DFT results

crystal  system  functional  mean surface-adsorbate C-Mo bond length [Å]  mean surface-adsorbate N-Mo bond length [Å]  mean Bader (QTAIM) charge of a molecule's largest adsorbed fragment [e]  inhibitor-induced change in the dipole moment of the cell, relative to the uninhibited surface, positive if its positive end points away from the surface [e Å]
clean Mo(110)  inhibitor layer of pyridine (bound by pyridine → C5H4N* + ½ H2), 0.7 molecules per nm² in a 1.54 nm² surface cell  r2SCAN+rVV10  2.41  2.05  -1.32  0.29